Crystal	Symmetry	Theory	Result
CaEuRh2In4	Amm2	r2SCAN	5s-projected electron count per In site in the occupied bands 1.1; occupied In 5s band centre relative to E$_F$ -5.85 eV; 5p-projected electron count per In site in the occupied bands 2.1; occupied In 5p band centre relative to E$_F$ -2.71 eV
C$_{14}$H$_{10}$BrN$_3$	#9	r2SCAN+rVV10	2p-projected electron count per C site in the occupied bands 2.7; occupied C 2p band centre relative to the VBM -5.55 eV; 1s-projected electron count per H site in the occupied bands 0.7; occupied H 1s band centre relative to the VBM -6.76 eV; 2p-projected electron count per N site in the occupied bands 3.4; occupied N 2p band centre relative to the VBM -5.06 eV
double perovskite Tb$_2$NiMnO$_6$	-	r2SCAN+U	2p-projected electron count per O site in the occupied bands 5.0; occupied O 2p band centre relative to the VBM -2.69 eV
C$_{10}$H$_{10}$CrO$_5$S	#2	r2SCAN+rVV10	3d-projected electron count per Cr site in the occupied bands 5.4; occupied Cr 3d band centre relative to the VBM -1.75 eV; 1s-projected electron count per H site in the occupied bands 0.7; occupied H 1s band centre relative to the VBM -5.09 eV; 2p-projected electron count per C site in the occupied bands 2.6; occupied C 2p band centre relative to the VBM -5.29 eV
Ac$_5$Np$_2$O$_{12}$	#1	r2SCAN+U	6d-projected electron count per Ac site in the occupied bands 1.0; occupied Ac 6d band centre relative to the VBM -2.99 eV; 5f-projected electron count per Ac site in the occupied bands 0.4; occupied Ac 5f band centre relative to the VBM -2.44 eV; 6d-projected electron count per Np site in the occupied bands 1.5; occupied Np 6d band centre relative to the VBM -4.15 eV
Cs$_3$Mn$_2$I$_8$	#166	r2SCAN+U+rVV10	5p-projected electron count per Cs site in the occupied bands 6.0; occupied Cs 5p band centre relative to E$_F$ -7.66 eV; 3d-projected electron count per Mn site in the occupied bands 5.3; occupied Mn 3d band centre relative to E$_F$ -3.70 eV; 5p-projected electron count per I site in the occupied bands 5.6; occupied I 5p band centre relative to E$_F$ -1.45 eV
Fe3Cu	Cmmm	r2SCAN	3d-projected electron count per Fe site in the occupied bands 6.8; occupied Fe 3d band centre relative to E$_F$ -2.49 eV; 3d-projected electron count per Cu site in the occupied bands 9.7; occupied Cu 3d band centre relative to E$_F$ -3.27 eV
SrLaAgIn	#216	r2SCAN	5s-projected electron count per In site in the occupied bands 1.4; occupied In 5s band centre relative to E$_F$ -5.21 eV; 5p-projected electron count per In site in the occupied bands 2.7; occupied In 5p band centre relative to E$_F$ -1.04 eV
CsCd13	Fm-3c	r2SCAN	5p-projected electron count per Cs site in the occupied bands 6.0; occupied Cs 5p band centre relative to E$_F$ -9.45 eV; 4d-projected electron count per Cd site in the occupied bands 10; occupied Cd 4d band centre relative to E$_F$ -9.37 eV
Mg$_2$ZrIn$_5$	#139	r2SCAN	4d-projected electron count per Zr site in the occupied bands 3.2; occupied Zr 4d band centre relative to E$_F$ -2.02 eV; 5s-projected electron count per In site in the occupied bands 1.3; occupied In 5s band centre relative to E$_F$ -5.63 eV; 5p-projected electron count per In site in the occupied bands 2.3; occupied In 5p band centre relative to E$_F$ -3.39 eV
EuMgPd	Pnma	r2SCAN	5d-projected electron count per Eu site in the occupied bands 1.8; occupied Eu 5d band centre relative to E$_F$ -2.17 eV; 4f-projected electron count per Eu site in the occupied bands 6.8; occupied Eu 4f band centre relative to E$_F$ -0.39 eV; 4d-projected electron count per Pd site in the occupied bands 9.5; occupied Pd 4d band centre relative to E$_F$ -3.14 eV
Sr5Ag2O8	I4/mmm	r2SCAN	4d-projected electron count per Ag site in the occupied bands 9.1; occupied Ag 4d band centre relative to the VBM -4.38 eV; 2p-projected electron count per O site in the occupied bands 5.2; occupied O 2p band centre relative to the VBM -1.43 eV
C$_{26}$H$_{32}$Cl$_4$N$_4$O$_2$Pt	#2	r2SCAN+rVV10	2p-projected electron count per N site in the occupied bands 3.3; occupied N 2p band centre relative to the VBM -5.11 eV; 1s-projected electron count per H site in the occupied bands 0.7; occupied H 1s band centre relative to the VBM -4.84 eV; 5d-projected electron count per Pt site in the occupied bands 7.9; occupied Pt 5d band centre relative to the VBM -4.27 eV
Hf$_2$TaRu$_5$Si$_2$	#127	r2SCAN	5d-projected electron count per Hf site in the occupied bands 2.8; occupied Hf 5d band centre relative to E$_F$ -3.12 eV; 5d-projected electron count per Ta site in the occupied bands 3.7; occupied Ta 5d band centre relative to E$_F$ -3.38 eV; 4d-projected electron count per Ru site in the occupied bands 7.4; occupied Ru 4d band centre relative to E$_F$ -3.19 eV
La$_4$InBiN	#63	r2SCAN+rVV10	5p-projected electron count per In site in the occupied bands 2.3; occupied In 5p band centre relative to E$_F$ -1.15 eV; 6s-projected electron count per Bi site in the occupied bands 1.6; occupied Bi 6s band centre relative to E$_F$ -11.01 eV; 6p-projected electron count per Bi site in the occupied bands 3.7; occupied Bi 6p band centre relative to E$_F$ -2.57 eV
SmRhIn	#189	r2SCAN	5p-projected electron count per In site in the occupied bands 2.0; occupied In 5p band centre relative to E$_F$ -2.47 eV
C11H15AgCl2N2O6S	P21	r2SCAN+rVV10	2p-projected electron count per N site in the occupied bands 3.8; occupied N 2p band centre relative to the VBM -5.52 eV; 1s-projected electron count per H site in the occupied bands 0.5; occupied H 1s band centre relative to the VBM -7.13 eV; 3p-projected electron count per S site in the occupied bands 1.3; occupied S 3p band centre relative to the VBM -7.39 eV
Y$_2$CoSn$_4$	#38	r2SCAN	4d-projected electron count per Y site in the occupied bands 2.2; occupied Y 4d band centre relative to E$_F$ -2.28 eV; 3d-projected electron count per Co site in the occupied bands 8.1; occupied Co 3d band centre relative to E$_F$ -1.62 eV; 5s-projected electron count per Sn site in the occupied bands 1.4; occupied Sn 5s band centre relative to E$_F$ -7.67 eV
PaRuPt$_2$	#123	r2SCAN	6d-projected electron count per Pa site in the occupied bands 3.2; occupied Pa 6d band centre relative to E$_F$ -3.78 eV; 5f-projected electron count per Pa site in the occupied bands 1.7; occupied Pa 5f band centre relative to E$_F$ -2.25 eV; 4d-projected electron count per Ru site in the occupied bands 7.2; occupied Ru 4d band centre relative to E$_F$ -2.19 eV
Tl2CuNbS4	Fddd	r2SCAN+rVV10	3p-projected electron count per S site in the occupied bands 4.5; occupied S 3p band centre relative to the VBM -2.48 eV
Fe4O3F5	P-1	r2SCAN+U	3d-projected electron count per Fe site in the occupied bands 5.8; occupied Fe 3d band centre relative to the VBM -6.02 eV; 2p-projected electron count per O site in the occupied bands 5.2; occupied O 2p band centre relative to the VBM -3.67 eV; 2p-projected electron count per F site in the occupied bands 5.7; occupied F 2p band centre relative to the VBM -5.73 eV
MnPd$_6$Ge	#123	r2SCAN	3d-projected electron count per Mn site in the occupied bands 5.4; occupied Mn 3d band centre relative to E$_F$ -2.91 eV; 4d-projected electron count per Pd site in the occupied bands 9.3; occupied Pd 4d band centre relative to E$_F$ -2.76 eV; 4s-projected electron count per Ge site in the occupied bands 1.5; occupied Ge 4s band centre relative to E$_F$ -8.56 eV
ScZrSe3	C2/m	r2SCAN	3d-projected electron count per Sc site in the occupied bands 1.8; 4d-projected electron count per Zr site in the occupied bands 2.8; 4p-projected electron count per Se site in the occupied bands 4.6; occupied Se 4p band centre relative to E$_F$ -3.95 eV
C$_{12}$H$_{22}$N$_4$O$_{10}$	#2	r2SCAN+rVV10	2p-projected electron count per C site in the occupied bands 2.5; occupied C 2p band centre relative to the VBM -5.19 eV; 1s-projected electron count per H site in the occupied bands 0.5; occupied H 1s band centre relative to the VBM -6.75 eV; 2p-projected electron count per O site in the occupied bands 4.8; occupied O 2p band centre relative to the VBM -3.29 eV
Hf$_2$Se$_3$S$_3$	#6	r2SCAN+rVV10	5d-projected electron count per Hf site in the occupied bands 2.8; 4p-projected electron count per Se site in the occupied bands 4.4; occupied Se 4p band centre relative to the VBM -2.93 eV; 3p-projected electron count per S site in the occupied bands 4.3; occupied S 3p band centre relative to the VBM -3.77 eV
Mn2Ge3O8	C2/m	r2SCAN+U	2p-projected electron count per O site in the occupied bands 5.1; occupied O 2p band centre relative to the VBM -4.01 eV
C$_{14}$H$_9$BrO$_3$S	#4	r2SCAN+rVV10	2p-projected electron count per C site in the occupied bands 2.7; occupied C 2p band centre relative to the VBM -5.38 eV; 1s-projected electron count per H site in the occupied bands 0.7; occupied H 1s band centre relative to the VBM -6.36 eV; 2p-projected electron count per O site in the occupied bands 4.4; occupied O 2p band centre relative to the VBM -4.72 eV
C11H11N3O2S	P-1	r2SCAN+rVV10	2p-projected electron count per N site in the occupied bands 3.8; occupied N 2p band centre relative to the VBM -4.27 eV; 3p-projected electron count per S site in the occupied bands 1.5; occupied S 3p band centre relative to the VBM -7.21 eV
Na5Pr4Si4O16F	I-4	r2SCAN	5d-projected electron count per Pr site in the occupied bands 1.2; occupied Pr 5d band centre relative to the VBM -2.55 eV; 3p-projected electron count per Si site in the occupied bands 0.9; occupied Si 3p band centre relative to the VBM -3.42 eV; 2p-projected electron count per O site in the occupied bands 5.1; occupied O 2p band centre relative to the VBM -1.83 eV
C$_{20}$H$_{20}$N$_4$O$_6$S$_2$	#2	r2SCAN+rVV10	2p-projected electron count per C site in the occupied bands 2.8; occupied C 2p band centre relative to the VBM -4.96 eV; 1s-projected electron count per H site in the occupied bands 0.6; occupied H 1s band centre relative to the VBM -6.43 eV; 2p-projected electron count per O site in the occupied bands 4.9; occupied O 2p band centre relative to the VBM -3.04 eV
Pt2Cu3Ga	C2/c	r2SCAN	4p-projected electron count per Ga site in the occupied bands 2.4; occupied Ga 4p band centre relative to E$_F$ -4.51 eV
Ba2Cu3ZnGe4	P-4m2	r2SCAN	5p-projected electron count per Ba site in the occupied bands 6.0; occupied Ba 5p band centre relative to E$_F$ -13.08 eV; 3d-projected electron count per Cu site in the occupied bands 9.7; occupied Cu 3d band centre relative to E$_F$ -3.07 eV; 3d-projected electron count per Zn site in the occupied bands 10; occupied Zn 3d band centre relative to E$_F$ -7.30 eV